{"formula": "reaction Ta(N(CH3)2)(NH)* + H* → Ta(NH)* + HN(CH3)2* on N-terminated ε-TaN(10-11)", "xc": "rev-vdW-DF2", "remark": "the saddle is only one stage's, and another may be higher; DFT didn't follow the whole path", "Ta-N bond length in the transition state (breaking bond) [Å]": 2.29, "length of the forming N-H bond in the transition state [Å]": 1.22, "imaginary frequency of the transition state (magnitude, rigid slab) [cm-1]": 534, "net Bader charge of the adsorbate at the transition state [e]": -0.28, "ΔZPE‡ (forward) [eV]": -0.02}